Simulation summary

## AlN (aluminium nitride), Pt substituting for Al, charge 0, spin 3/2, about C3v symmetry, nucleus: Al with 4 N at 1.88 to 1.89 Å, 3.14 Å from the atom with the most spin, mean of 3 alike
DD-PBE0 on HSE06 geometries results
²⁷Al nuclear quadrupole coupling constant (NQCC): 2.39 MHz
spin density integrated over the atom's Voronoi cell: 0.008 electrons

## α-Al2O3 [R-3c], C on Al's site next to Ga on Al's site, charge +3, spin 1, about C1 symmetry, nucleus: Al with 6 O at 1.83 to 2.00 Å, 3.26 Å from the atom with the most spin
PBEsol on HSE06 geometries results
remark: the sign means little, as η is near 1
²⁷Al nuclear quadrupole coupling constant (NQCC): -3.78 MHz

## m-hafnium(IV) oxide, Al-Ta pair (Al_Hf–Ta_Hf), charge -1, spin 1/2, about C1 symmetry, nucleus: Al with 6 O at 1.85 to 2.10 Å, part of the defect, 3.76 Å from the atom with the most spin
PBEsol on HSE06 geometries results
²⁷Al nuclear quadrupole coupling constant (NQCC): -2.82 MHz
spin density integrated over the atom's Voronoi cell: 0.001 electrons